First-principles data

According to PW91, a two-dimensional crystal of HfS4W (at the lattice parameters of WMoS4) has a density of states within about 0.2 eV of the Fermi level of 0.475 states/eV per atom.
According to DFT-r2SCAN, CHf3N3Ti (space group P4mm, #99) (-2% (110) biaxial strain) has a density of states within about 0.2 eV of the Fermi level of 0.295 states/eV per atom, an energy relative to the unstrained cell of 19.81 meV/atom and a mean in-plane stress, positive in tension of -14.52 GPa.